Simulation summary

| Formula | System | Functional | Remark | Result |
|---|---|---|---|---|
| CH3C(CH)(O)O adsorbed on the Ru(10-11) surface | - | RPBE//rev-vdW-DF2 | the same calculation in rev-vdW-DF2 missed its lab check | energy of formation from CH4(g), H2O(g) and H2(g) 4.07 eV |
| N on O's site in amorphous Ga-Zn oxide (Ga:Zn = 1:2) | at an O site originally bonded to Ga at 1.82 Å, Zn at 1.92 Å, Zn at 1.99 Å, Fermi level at the conduction band minimum, against ½N2 and ½O2 | DFT-r2SCAN | a learned potential made the glass; not checked against measurements, and a related check on crystals missed; one site in one model | E_f (q = -1) 3.80 eV |
| Rh(CH2CHCH) adsorbed on Rh(111) | - | r²SCAN+rVV10//rev-vdW-DF2 | the same calculation in rev-vdW-DF2 missed its lab check; the slab's lower magnetic state isn't used | formation energy with Rh(s), CH4(g) and H2(g) as reference states 3.57 eV |
| Ir(cyclo[C(CHCH3)CHCHCHCH]) adsorbed on Ir(111) precovered with 5.8 O per nm² | 1.03 nm² cell | rev-vdW-DF2 | this method missed its lab check on clean surfaces | formation energy with Ir(s), CH4(g) and H2(g) as reference states 6.95 eV; adsorption energy penalty vs. the clean surface (positive = weaker binding) 0.49 eV |
| single N-for-O substitution in amorphous-phase InGaZnO4 | at an O site originally bonded to In at 2.06 Å, Zn at 2.16 Å, In at 2.21 Å, In at 2.24 Å, Fermi level at the conduction band minimum, against ½N2 and ½O2 | DFT-r2SCAN | a learned potential made the glass; not checked against measurements, and a related check on crystals missed; a single hole may be bound too weakly; one site in one model | E_f (q = 0) 4.76 eV |
| adsorbed SiH3 on Co/Si-terminated CoSi2(110) | - | rev-vdW-DF2 | this method missed its lab check | formation energy w.r.t. SiH4(g) + H2(g) -1.02 eV |
| Ni(CH3N(CH2)CH2CH(CH3)O) adsorbed on Ni-terminated δ-Ni2Si(100) (axes b < a < c) | - | r²SCAN+rVV10//rev-vdW-DF2 | the same calculation in rev-vdW-DF2 missed its lab check | energy of formation from Ni(s), CH4(g), NH3(g), H2O(g) and H2(g) 4.03 eV |
| SiHN(C(CH3)(NCH(CH3)2))(CH(CH3)2)* on Cu(111) | - | rev-vdW-DF2 | this method missed its lab check | formation energy relative to CH4(g), NH3(g), SiH4(g) and H2(g) 5.61 eV |
| CH3CH(ads) on nitrogen-terminated ε-TaN(10-11) | - | rev-vdW-DF2 | this method missed its lab check | formation energy w.r.t. CH4(g) + H2(g) 0.56 eV |
| CHC on Co/Si-terminated CoSi(100) in the presence of preadsorbed silicon (12.8 × 10¹⁴ atoms/cm²) | supercell area of 1.17 nm² | rev-vdW-DF2 | this method missed its lab check on clean surfaces | formation energy w.r.t. CH4(g) + H2(g) 3.23 eV; adsorption energy penalty vs. the clean surface (positive = weaker binding) -0.03 eV |
| CHNC adsorbed on the (010) surface of ScSi with mixed Sc/Si termination (lattice parameters c < a < b) | - | r²SCAN+rVV10//rev-vdW-DF2 | the same calculation in rev-vdW-DF2 missed its lab check; the program warned about an electronic state | energy of formation from CH4(g), NH3(g) and H2(g) 4.10 eV |
| adsorbed AlH(CH3) on Al/Ni-terminated NiAl(110) | - | r²SCAN+rVV10//rev-vdW-DF2 | the same calculation in rev-vdW-DF2 missed its lab check | formation energy from bulk Al and gaseous CH4 -0.67 eV |
| N(CH3)2/HfSi(210) (Si termination, lattice parameters b < c < a) | - | r²SCAN+rVV10//rev-vdW-DF2 | the same calculation in rev-vdW-DF2 missed its lab check | energy of formation from CH4(g), NH3(g) and H2(g) 1.24 eV |
| Ni(PF3)2 adsorbed on Si-terminated NiSi2(111) | - | r²SCAN+rVV10//rev-vdW-DF2 | the same calculation in rev-vdW-DF2 missed its lab check | energy of formation from Ni(s), HF(g), PH3(g) and H2(g) -5.17 eV |
| Al(CH3)Cl adsorbed on the Ni(111) surface | - | optB88-vdW//rev-vdW-DF2 | the same calculation in rev-vdW-DF2 missed its lab check; some starts fell apart, so it may be short-lived | energy of formation from Al(s), CH4(g), HCl(g) and H2(g) -2.32 eV |
| Ru(cyclo[CCHCHCHCH]) adsorbed on Ru/Si-terminated CsCl-type RuSi(110) | - | optB88-vdW//rev-vdW-DF2 | the same calculation in rev-vdW-DF2 missed its lab check | formation energy with Ru(s), CH4(g) and H2(g) as reference states 6.29 eV |
| H atom adsorbed on the Si-terminated Mo3Si(110) surface | - | rev-vdW-DF2 | this method missed its lab check | E_form (ref. H2(g)) -0.09 eV |
| SiH2CH2CHCH2 adsorbed on Si-terminated MnP-type RhSi(011) (axes b < a < c) | - | rev-vdW-DF2 | this method missed its lab check | energy of formation from CH4(g), SiH4(g) and H2(g) 1.12 eV |
| oxygen vacancy close to the Si(001)–SiO2 interface in structural model 2 | 2.5 Å deep in amorphous SiO2 measured from interface 1, site bonded to 2 Si atoms, Fermi level at the VBM of Si, O2 molecules as reservoir | HISS | one site in one model; not checked against measurements | E_f (q = +2) 8.50 eV; E_f (q = +1) 8.21 eV; E_f (q = 0) 6.34 eV |
| SiHBr on the Si-terminated (10-12) surface of TaSi2 | - | RPBE//rev-vdW-DF2 | the same calculation in rev-vdW-DF2 missed its lab check; the surface itself rearranges | energy of formation from SiH4(g), HBr(g) and H2(g) -1.10 eV |
| Ti(cyclo[CCHCHCHCH])Cl3 adsorbed on Si-terminated C54-TiSi2(111) | - | rev-vdW-DF2 | this method missed its lab check | energy of formation from Ti(s), CH4(g), HCl(g) and H2(g) 0.66 eV |
| substitutional carbon on the silicon site in the vicinity of the polar-face 4H-SiC/SiO2 interface | 3.8 Å into the 4H-SiC from interface 2, the C face, (000-1), of 4H-SiC against SiO2, at a site bonded to 4 C, Fermi level at the VBM of 4H-SiC, against graphite and Si | HISS | one site in one model; not checked against measurements | E_f (q = 0) 4.26 eV |
| interstitial O in a non-crystalline In-Ga-Zn mixed oxide (In:Ga:Zn = 2:3:1 by moles of metal) | at a site where it rests at charge 0 as a peroxide ion, with O bonded to In at 2.12 Å, In at 2.19 Å, and O bonded to Ga at 2.00 Å, Ga at 2.03 Å, Fermi level at the conduction band minimum, against ½O2 | DFT-HSE06 | a learned potential made the glass; not checked against measurements, and a related check on crystals missed; a single hole may be bound too weakly; one site in one model | E_f (q = -1) 0.22 eV |
| SiN(CH3)2/MoSi2(10-11) (hexagonal phase, Si termination) | - | optB88-vdW//rev-vdW-DF2 | the same calculation in rev-vdW-DF2 missed its lab check | formation energy relative to CH4(g), NH3(g), SiH4(g) and H2(g) 0.28 eV |
| Nb(CH3) adsorbed on Si-terminated NbSi2(10-12) | - | optB88-vdW//rev-vdW-DF2 | the same calculation in rev-vdW-DF2 missed its lab check | formation energy with Nb(s), CH4(g) and H2(g) as reference states 0.33 eV |
| N on O's site in amorphous In-Ga-Zn oxide (In:Ga:Zn = 1:2:1) | at an O site originally bonded to Ga at 1.82 Å, Ga at 1.90 Å, In at 2.20 Å, Fermi level at the conduction band minimum, against ½N2 and ½O2 | HISS | a learned potential made the glass; not checked against measurements, and a related check on crystals missed; one site in one model | E_f (q = +1) 6.42 eV; E_f (q = -1) 3.54 eV |
| atomic H coadsorbed with 14.3 preadsorbed Si atoms per nm² on Mo(110) | supercell area of 1.12 nm² | RPBE//rev-vdW-DF2 | the same calculation in rev-vdW-DF2 missed its lab check on clean surfaces | E_form (ref. H2(g)) -0.21 eV; adsorption energy penalty vs. the clean surface (positive = weaker binding) 0.37 eV |
| F_O defect in a-In-Ga-Zn-O with a cation ratio of In:Ga:Zn = 1:4:1 | O site with bonds to Ga (1.83, 1.87 Å) and In (2.25 Å) before defect formation, εF at the CBM, μ = ½E(F2) and ½E(O2) | DFT-HSE06 | a learned potential made the glass; not checked against measurements; one site in one model | E_f (q = +1) -0.22 eV; E_f (q = -1) 1.02 eV |
| N on O's site in amorphous In-Ga-Zn oxide (In:Ga:Zn = 2:1:1) | at an O site originally bonded to Ga at 1.83 Å, Ga at 1.84 Å, Zn at 2.03 Å, Fermi level at the conduction band minimum, against ½N2 and ½O2 | DFT-r2SCAN | a learned potential made the glass; not checked against measurements, and a related check on crystals missed; one site in one model | E_f (q = +1) 5.25 eV; E_f (q = -1) 4.11 eV |
| Al(CH3CH(CH2)CH3)2* on Al-terminated Al3Ta(110) | - | rev-vdW-DF2 | this method missed its lab check; some starts fell apart, so it may be short-lived | formation energy with Al(s), CH4(g) and H2(g) as reference states 4.24 eV |
| interstitial F in a non-crystalline In-Ga-Zn mixed oxide (In:Ga:Zn = 4:2:3 by moles of metal) | site of a threefold-coordinated fluoride anion at charge -1, F–In distances of 2.25, 2.31 and 2.46 Å, Fermi energy at the conduction band edge, with respect to ½F2 | HSE06 (relaxed in HSE06) | a learned potential made the glass; not checked against measurements; one site in one model | E_f (q = -1) -3.17 eV |
| oxygen vacancy in amorphous indium–gallium–zinc oxide (In:Ga:Zn atomic ratio 3:1:1) | 4-site average, 2 In + 1 Ga around O, EF = E_CBM, chemical potential from ½O2 | DFT-HSE06 | a learned potential made the glass; not checked against measurements | E_f (q = +2) 2.37 eV |